{"compound": "P42/nmc tetragonal Hf0.75Zr0.25O2 containing 6.25% germanium on the metal sites", "system": "stress-free, one quasi-random Hf23Zr7Ge2O64 cell", "method": "r2SCAN+rVV10", "remark": "not checked against measurements; the tetragonal cell is distorted, and is tetragonal only on average", "calculated band gap (counting any defect levels) [eV]": 4.8}